Computed values

Within DFT (r2SCAN), orthorhombic SrCa2O3 (space group #71) is found to have a shear elastic modulus of 72 GPa and a modulus of elasticity in tension of 176 GPa. Cs11Sb3O13 (space group P1) was studied in DFT (r2SCAN), where its mean atomic volume equals 29.4 Å3/atom. tetragonal NiFe4Te4 (space group #87) was studied in DFT (r2SCAN), where its E_form equals -0.10 eV per atom. When LiNbO3 (R3c) is measured, the shear modulus is 66.86 GPa (trigonal, single crystal, 298 K, Hill average of single-crystal constants, adiabatic, ultrasonic pulse) and the Young's modulus is 170 GPa. ferroelectric LiNbO3 (space group #161) was studied in DFT (r2SCAN), where its shear elastic modulus equals 67 GPa and its modulus of elasticity in tension equals 169 GPa. Within HSEsol, monoclinic ZrTa2O7 (space group #15) is found to have a calculated direct gap Eg^dir of 4.94 eV, a bandgap calculated with spin–orbit coupling (SOC) of 4.86 eV, a ρ_calc of 7.81 g/cm³ and an energy relative to competing phases of 21 meV per atom. Within DFT (r2SCAN), the (0001) surface plane of rhombohedral Al2Ti8N7 (space group #166) is found to have a work function φ of 4.05 eV. orthorhombic LaPt3Be2 (space group #44) was studied in DFT (r2SCAN), where its ρ_calc equals 12.87 g/cm³, its energy relative to competing phases equals 295 meV per atom, its cohesive energy equals 5.49 eV per atom and its electronic density of states at the Fermi level N(EF) equals 0.48 per eV per atom. rhombohedral Co3Al4 (space group #166) was studied in DFT (r2SCAN), where its mean atomic volume equals 12.7 Å3/atom. The (011) surface plane of orthorhombic GeS2 (space group #24) was studied in r2SCAN+rVV10 (remark: may be polar), where its surface energy γ equals 0.43 J/m2. Within HSE06 (on a learned potential's structures, which DFT didn't relax again where its forces were small, with any size correction from that potential's own relaxations, and in HSE06's lattice), MgMnO3 (space group R-3) (ion: O, by: vacancy, directions: 1) is found to have an O vacancy migration barrier along the lowest-energy path (HSE06) of 1.38 eV. Within DFT (PBEsol), hexagonal HfTa2SiB4 (space group #187) is found to have a shear elastic modulus of 159 GPa and a modulus of elasticity in tension of 397 GPa. Cu2MgHfO4 (space group P2/m) was studied in DFT (r2SCAN), where its mean atomic volume equals 12.4 Å3/atom. Cd5SeS4 (space group I4/m) (start: r²SCAN) was studied in G0W0 from r2SCAN, where its minimum direct gap from r²SCAN-based G₀W₀ equals 1.34 eV and its G₀W₀/r²SCAN gap difference Eg(direct) − Eg(fundamental) equals 0.30 eV. rhombohedral In2Zr6C3S6 (space group #148) was studied in DFT (r2SCAN), where its ρ_calc equals 4.87 g/cm³, its cohesive energy equals 5.97 eV per atom and its electronic density of states at the Fermi level N(EF) equals 0.171 per eV per atom. Within DFT (r2SCAN), the (102) surface plane of monoclinic NaLi5Ni6Sn6 (space group #11) (NM calculation) is found to have a work function φ of 3.21 eV. The (112) surface plane of monoclinic Co5Pt2 (space group #12) was studied in RPBE (remark: on (112), next to Co), where its ΔE‡(O2* dissociation, RPBE) equals 0.51 eV and its RPBE energy of the O2 dissociation transition state relative to the gas-phase molecule and clean surface equals -0.66 eV.